Calculated properties

crystal, system, theory, remark, shift of the vacuum level from the unmodified surface (against the potential deep in the slab) [eV]
pristine monoclinic HfO2(-111) slab after swapping 6.9 O atoms per nm² for 2 Br atoms each, 1.31 nm² cell, r2SCAN+rVV10, "a rebuilt layer, which a real surface needn't reach", 2.04
"a rearranged form of amorphous InGaZnO4 with OH, after replacing 6.9 OH per nm² by F", 1.16 nm² cell, r2SCAN+rVV10, one patch of a glass that a learned potential made, 1.74
clean AlN(10-10) surface after uptake of 13.0 H atoms/nm², 0.93 nm² cell, r2SCAN+rVV10, -, 1.13
"Si(111), H-capped at every top Si atom, with I in place of 2.6 H per nm²", 1.15 nm² cell, r2SCAN+rVV10, this method missed its lab check on level shifts, 0.39
"reconstructed bare β-Si3N4(0001) after substitution of Cl for N (2.7 N sites per nm², 3 Cl per site)", 1.50 nm² cell, RPBE//r2SCAN+rVV10, "a rebuilt layer, which a real surface needn't reach", 0.13
"hydroxylated rutile SnO2(110), with 4.7 terminal OH and 4.7 bridging OH per nm², after replacing 4.7 OH per nm² by F", 1.29 nm² cell, r2SCAN+rVV10, sensitive to the slab's thickness, 1.14
"hydroxylated α-Al2O3(0001), with 15.3 bridging OH per nm², after replacing 10.2 OH per nm² by Br", 1.37 nm² cell, RPBE//r2SCAN+rVV10, "a rebuilt layer, which a real surface needn't reach", 3.97
previously adsorbate-free (110) face of rutile-structure TiO2 in which 2 fluorine atoms take the place of each of 0.9 oxygen atoms per nm², 1.15 nm² cell, rev-vdW-DF2//r2SCAN+rVV10, "a rebuilt layer, which a real surface needn't reach; sensitive to the slab's thickness", 0.29